DFT results

Within RPBE + harmonic transition-state theory on rescaled r2SCAN geometries and vibrations, B<sub>i</sub> diffusion in TiSi<sub>2</sub> [Fddd] (a < b < c, along the fastest direction [010], p(B<sub>2</sub>H<sub>6</sub>) = p(H<sub>2</sub>) = 1 bar, assuming a dilute solution and no compound formation) (remark: not checked against measurements; beyond the dilute limit, so only a formal value) is found to have a base-10 logarithm of the permeability in atoms per meter per second at 400 °C of 11.4 and a base-10 logarithm of the permeability in atoms per meter per second at 800 °C of 17.7.
I<sub>i</sub> diffusion in Rh [Fm-3m] (I displaces a lattice Rh atom and takes its site en route, HI and H<sub>2</sub> partial pressures of 1 bar each, dilute-solution approximation, compound formation neglected) was studied in RPBE + harmonic transition-state theory on rescaled r2SCAN geometries and vibrations (remark: not checked against measurements; the small cell strains the interstitial, raising its energy; the small cell strains the saddle, raising its energy; one saddle of the network is mostly a move of host atoms, with an assumed prefactor; the barrier differs much at the rougher settings that chose the path), where its base-10 logarithm of the permeability in atoms per meter per second at 100 °C equals -101.6, its base-10 logarithm of the permeability in atoms per meter per second at 400 °C equals -48.5 and its base-10 logarithm of the permeability in atoms per meter per second at 800 °C equals -23.8.
O<sub>i</sub> diffusion in Ni<sub>3</sub>Si [Pm-3m] (p(H<sub>2</sub>O) = p(H<sub>2</sub>) = 1 bar, assuming a dilute solution and no compound formation) was studied in r2SCAN + harmonic transition-state theory (remark: not checked against measurements), where its base-10 logarithm of the permeability in atoms per meter per second at 100 °C equals -36.7, its base-10 logarithm of the permeability in atoms per meter per second at 400 °C equals -11.2 and its base-10 logarithm of the permeability in atoms per meter per second at 800 °C equals 0.8.
B<sub>i</sub> diffusion in RuSi [Pm-3m] (p(B<sub>2</sub>H<sub>6</sub>) = p(H<sub>2</sub>) = 1 bar, assuming a dilute solution and no compound formation) was studied in RPBE + harmonic transition-state theory on rescaled r2SCAN geometries and vibrations (remark: not checked against measurements), where its base-10 logarithm of the permeability in atoms per meter per second at 100 °C equals -25.1, its base-10 logarithm of the permeability in atoms per meter per second at 400 °C equals -1.5 and its base-10 logarithm of the permeability in atoms per meter per second at 800 °C equals 9.6.
H migration by the interstitial mechanism in WN [Pm-3m] (no tunneling, under 1 bar of H2, as if the solution stayed dilute and no compound formed) was studied in PBEsol + harmonic transition-state theory on rescaled r2SCAN geometries and vibrations (remark: not checked against measurements; beyond the dilute limit, so only a formal value), where its base-10 logarithm of the permeability in atoms per meter per second at 100 °C equals -0.6.
O<sub>i</sub> diffusion in TaN [P-6m2] (along the fastest direction [001], p(O<sub>2</sub>) = 1 bar, assuming a dilute solution and no compound formation) was studied in PBEsol + harmonic transition-state theory on rescaled r2SCAN geometries and vibrations (remark: not checked against measurements; a lower path may have been missed), where its base-10 logarithm of the permeability in atoms per meter per second at 100 °C equals -35.2, its base-10 logarithm of the permeability in atoms per meter per second at 400 °C equals -11.7 and its base-10 logarithm of the permeability in atoms per meter per second at 800 °C equals -0.7.
Within r2SCAN + harmonic transition-state theory, He migration by the interstitial mechanism in TiN [Fm-3m] (under 1 bar of He, as if the solution stayed dilute and no compound formed) (remark: not checked against measurements) is found to have a base-10 logarithm of the permeability in atoms per meter per second at 100 °C of -63.8, a base-10 logarithm of the permeability in atoms per meter per second at 400 °C of -28.1 and a base-10 logarithm of the permeability in atoms per meter per second at 800 °C of -11.6.
Within r2SCAN+rVV10 + harmonic transition-state theory on rescaled r2SCAN geometries and vibrations, N<sub>i</sub> diffusion in Ru<sub>2</sub>Al<sub>3</sub> [I4/mmm] (fastest direction, in the (001) plane, at 1 bar N<sub>2</sub>, assuming a dilute solution and no compound formation) (remark: not checked against measurements; reaching this path from the most stable site may cost more) is found to have a base-10 logarithm of the permeability in atoms per meter per second at 100 °C of -4.9, a base-10 logarithm of the permeability in atoms per meter per second at 400 °C of 5.2 and a base-10 logarithm of the permeability in atoms per meter per second at 800 °C of 9.9.
Within PBEsol + harmonic transition-state theory on rescaled r2SCAN geometries and vibrations, H<sub>i</sub> diffusion in Ni<sub>2</sub>Si [Pnma] (over-barrier hopping only, along [010], where transport is fastest, 1 bar H<sub>2</sub> atmosphere, treated as an ideal dilute solution without compound formation) (remark: not checked against measurements; reaching this path from the most stable site may cost more) is found to have a base-10 logarithm of the permeability in atoms per meter per second at 100 °C of 2.5, a base-10 logarithm of the permeability in atoms per meter per second at 400 °C of 10.1 and a base-10 logarithm of the permeability in atoms per meter per second at 800 °C of 13.6.
Within r2SCAN + harmonic transition-state theory, Cl<sub>i</sub> diffusion in RuAl [Pm-3m] (p(HCl) = p(H<sub>2</sub>) = 1 bar, assuming a dilute solution and no compound formation) (remark: not checked against measurements; the small cell strains the saddle, raising its energy) is found to have a base-10 logarithm of the permeability in atoms per meter per second at 100 °C of -77.9, a base-10 logarithm of the permeability in atoms per meter per second at 400 °C of -35.5 and a base-10 logarithm of the permeability in atoms per meter per second at 800 °C of -15.7.
N<sub>i</sub> diffusion in IrSi [Pnma] (parallel to [010], where diffusion is fastest, NH<sub>3</sub> and H<sub>2</sub> partial pressures of 1 bar each, dilute-solution approximation, ignoring compound formation) was studied in r2SCAN+rVV10 + harmonic transition-state theory on rescaled r2SCAN geometries and vibrations (remark: not checked against measurements; reaching this path from the most stable site may cost more), where its base-10 logarithm of the permeability in atoms per meter per second at 100 °C equals -24.9, its base-10 logarithm of the permeability in atoms per meter per second at 400 °C equals -3.4 and its base-10 logarithm of the permeability in atoms per meter per second at 800 °C equals 6.7.
Cl migration by the interstitial mechanism in RhAl [Pm-3m] (under 1 bar of Cl2, as if the solution stayed dilute and no compound formed) was studied in r2SCAN+rVV10 + harmonic transition-state theory on rescaled r2SCAN geometries and vibrations (remark: not checked against measurements; the small cell strains the interstitial, raising its energy; the small cell strains the saddle, raising its energy), where its base-10 logarithm of the permeability in atoms per meter per second at 100 °C equals -84.9, its base-10 logarithm of the permeability in atoms per meter per second at 400 °C equals -39.1 and its base-10 logarithm of the permeability in atoms per meter per second at 800 °C equals -17.9.
F<sub>i</sub> diffusion in Ir [Fm-3m] (p(HF) = p(H<sub>2</sub>) = 1 bar, assuming a dilute solution and no compound formation) was studied in r2SCAN+rVV10 + harmonic transition-state theory on rescaled r2SCAN geometries and vibrations (remark: not checked against measurements), where its base-10 logarithm of the permeability in atoms per meter per second at 100 °C equals -95.8, its base-10 logarithm of the permeability in atoms per meter per second at 400 °C equals -45.0 and its base-10 logarithm of the permeability in atoms per meter per second at 800 °C equals -21.4.
Within r2SCAN+rVV10 + harmonic transition-state theory on rescaled r2SCAN geometries and vibrations, N<sub>i</sub> diffusion in Ti [P6<sub>3</sub>/mmc] (along the fastest direction [001], p(N<sub>2</sub>) = 1 bar, assuming a dilute solution and no compound formation) (remark: the same calculation in r2SCAN missed its lab check on diffusivities; beyond the dilute limit, so only a formal value) is found to have a base-10 logarithm of the permeability in atoms per meter per second at 100 °C of 43.6, a base-10 logarithm of the permeability in atoms per meter per second at 400 °C of 32.3 and a base-10 logarithm of the permeability in atoms per meter per second at 800 °C of 27.2.
H<sub>i</sub> diffusion in Pd [Fm-3m] (without tunneling correction, p(H<sub>2</sub>) = 1 bar, dilute limit assumed, compound formation ignored) was studied in PBEsol + harmonic transition-state theory on rescaled r2SCAN geometries and vibrations (remark: the same calculation in r2SCAN missed its lab check on activation energies; run without spin, though r2SCAN would give the crystal moments; beyond the dilute limit, so only a formal value), where its base-10 logarithm of the permeability in atoms per meter per second at 100 °C equals 20.2, its base-10 logarithm of the permeability in atoms per meter per second at 400 °C equals 19.9 and its base-10 logarithm of the permeability in atoms per meter per second at 800 °C equals 19.7.
Within r2SCAN + harmonic transition-state theory, N<sub>i</sub> diffusion in Al<sub>3</sub>Sc [Pm-3m] (p(NH<sub>3</sub>) = p(H<sub>2</sub>) = 1 bar, assuming a dilute solution and no compound formation) (remark: not checked against measurements; beyond the dilute limit, so only a formal value) is found to have a base-10 logarithm of the permeability in atoms per meter per second at 100 °C of 8.9, a base-10 logarithm of the permeability in atoms per meter per second at 400 °C of 15.5 and a base-10 logarithm of the permeability in atoms per meter per second at 800 °C of 18.7.